Task: estimate the r2SCAN meta-GGA result for the (001) surface of Si2B11P (space group Cm) (remark: may be polar).
Answer: surface energy γ 2.78 J/m^2

Task: estimate the r2SCAN meta-GGA result for HfFe3Co4 (space group No. 229).
Answer: calculated density 9.67 g cm⁻³, energy above the lowest-energy combination of other phases 100 meV/atom, cohesive energy 5.08 eV/atom and total DOS at the Fermi energy 0.39 per eV per atom

Q: What does r2SCAN meta-GGA give for MnGa (space group No. 141)?
A: The modulus of rigidity is 60 GPa and the Young's modulus E is 153 GPa.

Task: estimate the r²SCAN+U result for Cu2O(SO4) (space group No. 70).
Answer: modulus of rigidity 39 GPa and Young's modulus E 104 GPa

Task: estimate the r²SCAN+rVV10 result for the (100) surface of Mg2(CH2O2N)(BO3) (space group Ama2).
Answer: surface energy γ 0.85 J/m^2

Q: What does r²SCAN+rVV10 give for the (11-20) surface of cinnabar-type HgSe (space group P3221)?
A: The surface energy γ is 0.37 J/m^2.

Q: What does r2SCAN meta-GGA give for KFeO2 (space group No. 122)?
A: The calculated VBM–CBM gap is 2.53 eV.

Task: estimate the r²SCAN+rVV10 result for (H3O)Ru3O6(SO4)2 (space group R3m).
Answer: formation energy -1.11 eV/atom